C22H3 (#2) / r2SCAN+rVV10 / bulk modulus 143 GPa
K7WMo7O24 (R3m) / r²SCAN / bulk modulus 209 GPa
Ni5SnTe2 (#139) / r2SCAN+rVV10 / bulk modulus 54 GPa
CaHfZrN3 (#164) / r²SCAN / bulk modulus 204 GPa
CdVO3 (#62) / r2SCAN+U / bulk modulus 95 GPa
LiSiAsO5 (#2) / r²SCAN / bulk modulus 99 GPa
double perovskite Cs2NaBiF6 / r²SCAN / bulk modulus 37 GPa
K3Ga3Sn12Ge8 (#223) / r²SCAN / bulk modulus 46 GPa
Ta8MoGa2Sn (P42/mmc) / r²SCAN / bulk modulus 194 GPa
La8Ge10Si8O13 (P-3m1) / r²SCAN / bulk modulus 102 GPa
CsNi2Ge2 (#139) / r²SCAN / bulk modulus 33 GPa
ScHf3Zr2CuTe2 (#152) / r2SCAN+rVV10 / bulk modulus 118 GPa
ScMgRuSb (#216) / r²SCAN / bulk modulus 122 GPa
YIn4O6 (#139) / r²SCAN / bulk modulus 105 GPa
K5MnZrNbO5F6 (P4) / r2SCAN+U+rVV10 / bulk modulus 86 GPa
Li2MgNb4O8 (#10) / r²SCAN / bulk modulus 170 GPa
RbMnN2 (#64) / r²SCAN / bulk modulus 44 GPa
CaPb4Te5 (C2/m) / r2SCAN+rVV10 / bulk modulus 44 GPa
Rb2SnTe4 (#62) / r2SCAN+rVV10 / bulk modulus 17 GPa
SrLa3Te4 (#221) / r²SCAN / bulk modulus 52 GPa
LaSiN2H (#29) / GGA-PBEsol / bulk modulus 135 GPa
ordered Hg0.25Cd0.25Zn0.5S (#121) / r²SCAN / bulk modulus 68 GPa
TlCuCd2Sb2Se4S2 (#82) / r²SCAN / bulk modulus 26 GPa
TiWAs2 (#187) / GGA-PBEsol / bulk modulus 169 GPa